Computed values

Compound, System, Theory, Remark, Shortest bond length Ta-N [Å], Longest bond length Ta-N [Å], Bond length Ta-N (to the adsorbate) [Å]
distorted form of the adsorbate-free c-TaN(100) surface, "surface Ta atom (bonded to 5 N, and to N of the adsorbate; 0.6 Å below the adsorbate-free surface's top heavy atom; one of 2 alike) beside intact adsorbed SiMe2(NMe2)2, areal coverage of 0.65 per square nanometer", r²SCAN+rVV10, "the thin slab distorts; the surface is metastable, as it has a lower form; partly dissociated, with a bond stretched by over 18%", 2.20, 2.32, 2.29